Calculated properties

At the r2SCAN level, Ba1 In4 O9 Sr2 (space group R32) (remark: without LO-TO splitting) shows an ω_max(Γ) of 674 cm-1.
According to HSE06, Cu1 Sn1 Zr1 (space group P6_3mc) (under biaxial strain of +1.5% in the (0001) plane) has a volume of 19.1 A^3/atom.